Computed values

compound; case; theory; Ir self-force constant (same in all directions) [eV/Å²]
zincblende SiC; Ir replacing C, in the q = +1 charge state; r2SCAN; 29.9